Formula & Space group & Case & Theory & Result & measured \\
\hline
ScZrAg$_4$ & P4/mmm & - & r2SCAN & 3d-projected local density of states at the Fermi level per eV per scandium atom 0.45; 4d-projected local density of states at the Fermi level per eV per zirconium atom 0.69; 4d-projected local density of states at the Fermi level per eV per silver atom 0.025 & - \\
Li$_2$HgCl$_4$ & P$\bar{4}$2m & - & r2SCAN+rVV10 shifted to the HSE06 gap & absorption threshold for vertical transitions at α = 1 μm⁻¹ 4.13 eV; calculated blueshift of the absorption onset from the bandgap 0.02 eV; absorption threshold for vertical transitions at α = 10 μm⁻¹ 4.65 eV; direct absorption coefficient at 589 nm 0.00 per μm; ideal solar cell efficiency for a 0.5 μm thick absorber with direct absorption only 0.0 % & - \\
Li$_2$SrThSe$_4$ & P2/m & - & r2SCAN+rVV10 & minimum Li–Se interatomic distance 2.80 angstrom; minimum Th–Se interatomic distance 2.87 angstrom; minimum Sr–Se interatomic distance 3.04 angstrom & - \\
Cs2CeBi2S6 & C2/m & - & r2SCAN+rVV10 & number of electrons in occupied 5p states per Cs atom 6.0; occupied Cs 5p band center relative to the valence band maximum -8.04 eV; number of electrons in occupied 5d states per Ce atom 2.1; number of electrons in occupied 4f states per Ce atom 1.0; occupied Ce 4f band center relative to the valence band maximum -0.89 eV; number of electrons in occupied 6s states per Bi atom 2.0 & - \\
Y$_3$Mg$_8$ & R$\bar{3}$m & - & r2SCAN & unscreened intraband plasma energy 3.29 eV; first (lowest) plasmon energy 11.34 eV; Q$_{LSP}$ (−ε′/ε″) at 633 nm 0.28; solar absorptivity of the opaque material 38 %; luminous transmittance T$_{lum}$ for a 10 nm thin film 25 %; hyperbolic bandwidth 0.00 eV & - \\
RbRaUO4 & I4mm & - & r2SCAN+U & electron effective mass for density of states calculations 5.0 m_e; 300 K effective density of conduction-band states N$_C$ 2.8e+20 cm⁻³; spacing of the two lowest conduction bands in the spin channel of the CBM 0.00 eV; effective hole mass for density of states calculations 32 m_e; valence-band effective DOS at 300 K 4.5e+21 cm⁻³; E(VB) − E(VB−1) in the spin channel of the valence-band maximum 1.07 eV & - \\
Ra$_3$PbSe$_4$ & Cmmm & - & r2SCAN+rVV10 & calculated band-gap energy 2.48 eV & - \\
Zr2Pd5Pt5 & C2/m & - & r2SCAN & imaginary dielectric function ε$_2$ (interband only) at 3 eV 19; imaginary dielectric function ε$_2$ (interband only) at 5 eV 8.2 & - \\
CH$_2$CoO$_3$ & R$\bar{3}$ & - & r2SCAN+U+rVV10 & band gap pressure coefficient -111 meV/GPa; calculated V(dE_g/dV) 2.57 eV; calculated dE_g^dir/d ln V 2.58 eV; d ln M/d ln V 0.03; bulk modulus 23.1 GPa & - \\
perovskite Mn$_2$CrSbO$_6$ & - & - & r2SCAN+U shifted to the HSE06 gap & static refractive index n(0) 2.08; high-frequency dielectric constant 4.31; RI at 589 nm 2.13; Δn (long-wavelength limit) 0.003; optical anisotropy Δn (589 nm) 0.002; Abbe no. 27 & - \\
Sr2Pt4GaAl3 & P-4m2 & - & r2SCAN & imaginary dielectric function ε$_2$ (interband only) at 0.5 eV 89; imaginary dielectric function ε$_2$ (interband only) at 0.75 eV 59; imaginary dielectric function ε$_2$ (interband only) at 1 eV 31; imaginary dielectric function ε$_2$ (interband only) at 1.25 eV 25; imaginary dielectric function ε$_2$ (interband only) at 1.5 eV 19; imaginary dielectric function ε$_2$ (interband only) at 2 eV 14 & - \\
SrCuNi$_2$F$_8$ & Cmmm & - & r2SCAN+U & number of electrons in occupied 3d states per Cu atom 9.1; occupied Cu 3d band center relative to the valence band maximum -2.84 eV; number of electrons in occupied 3d states per Ni atom 8.1; occupied Ni 3d band center relative to the valence band maximum -1.75 eV; number of electrons in occupied 2p states per F atom 5.7; occupied F 2p band center relative to the valence band maximum -2.86 eV & - \\
LaZnC & C2/m & - & r2SCAN & Zn quadrupolar coupling constant C$_Q$ (absolute value) 9.18 MHz; highest NQR transition frequency for Zn 2.62 MHz; electric field gradient (EFG) V$_{zz}$ at carbon nuclei -5.41 ×10²¹ V/m²; C quadrupolar asymmetry parameter η$_Q$ 0.03 & - \\
CaYAl$_4$ & F$\bar{4}$3m & - & r2SCAN & colour parameter L* 82; CIELAB a* -7; color parameter b* 1; C* value in CIELAB color space 7 & - \\
MnFeO$_3$ & Ibca & - & r2SCAN+U & E(VB) − E(VB−1) in the spin channel of the valence-band maximum 0.07 eV & - \\
galena (PbS) & Fm-3m & - & r2SCAN+rVV10 & electron effective mass for density of states calculations 0.45 m_e; 300 K effective density of conduction-band states N$_C$ 7.5e+18 cm⁻³; splitting between the lowest and second-lowest conduction bands 1.50 eV; effective hole mass 0.16 m_e; effective hole mass for density of states calculations 0.39 m_e; valence-band effective DOS at 300 K 6e+18 cm⁻³ & hole mass = 0.1 m_e (approximate) \\
EuY$_2$Cu$_2$Al$_7$ & R$\bar{3}$m & - & r2SCAN & mean Bader atomic volume of europium 19.6 Å3; mean Bader atomic volume of yttrium 17.0 Å3; mean Bader atomic volume of copper 21.3 Å3; mean Bader atomic volume of aluminum 18.3 Å3 & - \\
RbOsCl6 & R-3m & - & r2SCAN+rVV10 & calculated minimum direct band gap 1.31 eV; calculated band gap with SOC 1.11 eV & - \\
Nb2V4Au3C3 & C2/c & - & r2SCAN & DOS(E$_F$) (with SOC) 0.71 per eV per atom & - \\
Cs2Cu3PdF12 & R-3m & - & r2SCAN+U & calculated minimum direct band gap 2.34 eV & - \\
VCuAu & P4/nmm & - & r2SCAN & plasma energy ħω_p 3.99 eV; root-mean-square Fermi velocity 4.04 ×10⁵ m/s; ρλ 14.1 ×10⁻¹⁶ Ω m²; minimum plasma frequency 3.69 eV; plasma frequency along the direction where it is highest 4.14 eV; product of bulk resistivity and mean free path (ρ$_{0λ}$) along the optimal axis 12.7 ×10⁻¹⁶ Ω m² & - \\
RhAu$_2$Zn$_4$ & I4/mmm & - & r2SCAN & bulk modulus 120 GPa & - \\
VMo$_2$S$_4$ & C2/c & - & r2SCAN & minimum Mo–S interatomic distance 2.35 angstrom; minimum V–S interatomic distance 2.44 angstrom & - \\
Rb3Ac2NpS6 & C2/m & - & r2SCAN+rVV10 shifted to the HSE06 gap & calculated blueshift of the absorption onset from the bandgap 0.06 eV; absorption threshold for vertical transitions at α = 10 μm⁻¹ 4.31 eV; direct absorption coefficient at 589 nm 0.00 per μm; ideal solar cell efficiency for a 0.5 μm thick absorber with direct absorption only 14.4 % & - \\
Hf$_3$Nb$_3$Sn$_2$ & R32 & recoil-free γ-ray resonance absorption by tin-119 & r2SCAN & Sn IS vs. CaSnO$_3$ or SnO$_2$ 1.40 mm/s; ΔE$_Q$(Sn) -0.02 mm/s; electric field gradient (EFG) V$_{zz}$ at tin nuclei 0.27 ×10²¹ V/m²; Sn quadrupolar asymmetry parameter η$_Q$ 0.00 & - \\
CaIn$_5$Ga & P4/mmm & - & r2SCAN & imaginary dielectric function ε$_2$ (interband only) at 3 eV 11; imaginary dielectric function ε$_2$ (interband only) at 5 eV 2.6 & - \\
Pd$_5$Pt$_4$Au & P4/mmm & - & r2SCAN & volume-normalised absorption cross-section of a small spherical particle in water over 400–700 nm 13 μm²/μm³; volume-normalised absorption cross-section of a small spherical particle in water over 700–1350 nm 2.4 μm²/μm³ & - \\
Ca$_3$Mg$_2$Ni$_2$As$_4$ & P$\bar{3}$m1 & - & r2SCAN & Ni atomic magnetic moment μ(Ni) 0.28 Bohr magnetons & - \\
CsBeP & P4/nmm & - & r2SCAN+rVV10 & average interband dielectric loss factor ε″ over the 800–2500 nm band 3.6 & - \\
needle-like SrHfSe3 & Pnma & - & r2SCAN+rVV10 & calculated direct gap E$_g$,dir with spin-orbit coupling included 1.17 eV & - \\
Sr$_4$Zn$_3$Si & Pmm2 & - & r2SCAN & Re ε$_r$ at 633 nm wavelength -4.2; imaginary dielectric function ε$_2$(633 nm) 8.7 & - \\
Ni5Si & C2/m & - & r2SCAN & bulk modulus 229 GPa & - \\